First-principles data

With optB88-vdW//r²SCAN+rVV10, we obtain for the reaction [C5HF6O2]* + Ru(tmm)(CO)3 → [C5HF6O2]Ru(tmm)(CO)2* + CO (Ru(tmm)(CO)3 = tricarbonyl(trimethylenemethane)ruthenium) at a full inhibitor layer of hexafluoroacetylacetone (enol) (bound by Hhfac → C5HO2F6* + ½ H2; 2.5 per nm²) on Ru (0001), bare (1.57 nm² supercell) (remark: not checked against measurements; from a constrained structure, not a true saddle) an ETS − E(separated reactants) of 2.10 eV and an Ea from the adsorbed state of 2.68 eV.

Calculations on the reaction O-[C5H10F3Si]* + MoCl5 → O-MoCl4* + [C5H10F3Si]Cl at a full inhibitor layer of (dimethylamino)dimethyl(3,3,3-trifluoropropyl)silane (bound by SiMe2(C2H4CF3)(NMe2) + H* → SiC5H10F3* + C2H7N; 2.1 per nm²), less one molecule per cell, on a-SiO₂ slab with 4.1 surface OH per nm² (1.45 nm² supercell) with r²SCAN+rVV10 (remark: not checked against measurements; one patch of a glass that a learned potential made; the slab has a lower form) yield an ETS − E(separated reactants) of 1.41 eV, an Ea from the adsorbed state of 2.30 eV, an E(adsorbed products) − E(separated reactants) of 0.27 eV and a reaction energy including product desorption, relative to the separated reactants of 0.10 eV.

Calculations on the reaction [C4H9S]* + Mo(MeCp)(CO)2(NO) → MeCp* + [C4H9S]Mo(CO)2(NO) (Mo(MeCp)(CO)2(NO) = dicarbonyl(methylcyclopentadienyl)(nitrosyl)molybdenum) at a full inhibitor layer of butanethiol (bound by BuSH → C4H9S* + ½ H2; 6.1 per nm²) on W (110), bare (1.48 nm² supercell) with rev-vdW-DF2//r²SCAN+rVV10 (remark: not checked against measurements; a structure isn't fully relaxed; an inhibitor lifts off the surface, over an unknown barrier; includes a rearrangement of the surface; other bonds change too; the top may be a constrained point on the way into the layer) yield an ETS − E(separated reactants) of 4.75 eV.

With optB88-vdW//r²SCAN+rVV10, we obtain for the reaction TiI4 → TiI3* + I* at a full inhibitor layer of butanethiol (bound by BuSH → C4H9S* + ½ H2; 5.6 per nm²), less one molecule per cell, on clean TiN(100) surface (1.78 nm² supercell) (remark: not checked against measurements; the inhibitors move aside, over an unknown barrier; the reference layer relaxed to a lower form) an ETS − E(separated reactants) of 0.68 eV, an Ea from the adsorbed state of 1.41 eV, a ΔETS = ETS(with inhibitor) − ETS(without inhibitor), best site on each surface of 3.98 eV and an E(adsorbed products) − E(separated reactants) of 0.19 eV.

Calculations on the reaction Hf(NEtMe)4 → Hf(NEtMe)3* + NEtMe* (Hf(NEtMe)4 = tetrakis(ethylmethylamido)hafnium) on amorphous HfO2 with 6.7 OH per nm² (1.19 nm² cell) with optB88-vdW//r²SCAN+rVV10 (remark: r2SCAN+rVV10 missed its lab check on barriers; one patch of a glass that a learned potential made) yield an ETS − E(separated reactants) of -0.90 eV.

With r²SCAN+rVV10, we obtain for the reaction [C7H8N]* + HfCl4 → Cl* + [C7H8N]HfCl3 at a full inhibitor layer of p-toluidine (bound by toluidine → C7H8N* + ½ H2; 4.0 per nm²), less one molecule per cell, on Cu (111), bare (1.48 nm² supercell) (remark: not checked against measurements; from a constrained structure, not a true saddle; the products lie above the transition state; the top may be a constrained point on the way into the layer) an ETS − E(separated reactants) of -0.08 eV.

With r²SCAN+rVV10, we obtain for the reaction O-H* + InCp → O-In* + CpH (InCp = (cyclopentadienyl)indium) at a full inhibitor layer of (dimethylamino)trimethylsilane (bound by SiMe3(NMe2) + H* → SiC3H9* + C2H7N; 2.7 per nm²) on amorphous Al2O3 with 7.2 OH per nm² (1.11 nm² cell) (remark: not checked against measurements; one patch of a glass that a learned potential made; the slab has a lower form) an ETS − E(separated reactants) of 0.34 eV, an Ea from the adsorbed state of 0.93 eV, a ΔETS = ETS(with inhibitor) − ETS(without inhibitor), best site on each surface of 0.48 eV, an E(adsorbed products) − E(separated reactants) of -0.68 eV and a reaction energy including product desorption, relative to the separated reactants of -0.23 eV.

With optB88-vdW//r²SCAN+rVV10, we obtain for the reaction [O]* + Mo(CO)6 → [O]Mo(CO)5* + CO at a full inhibitor layer of acetic acid (bound by AcOH → C2H3O* + O* + ½ H2; 3.9 per nm²) on Mo (110), bare (1.54 nm² supercell) (remark: not checked against measurements; the top may be a constrained point on the way into the layer) an ETS − E(separated reactants) of 0.50 eV.

With rev-vdW-DF2//r²SCAN+rVV10, we obtain for the reaction Zr(NMe2)4 → Zr(NMe2)3* + NMe2* (Zr(NMe2)4 = tetrakis(dimethylamido)zirconium) at a full inhibitor layer of acetylacetone (enol) (bound by Hacac + OH* → C5H7O2* + H2O; 3.0 per nm²) on hydroxylated m-ZrO₂(1̄11), bridging OH coverage 4.5 nm⁻² (1.33 nm² supercell) (remark: not checked against measurements; from a constrained structure, not a true saddle) an ETS − E(separated reactants) of 3.55 eV, an Ea from the adsorbed state of 4.11 eV and a ΔETS = ETS(with inhibitor) − ETS(without inhibitor), best site on each surface of 4.60 eV.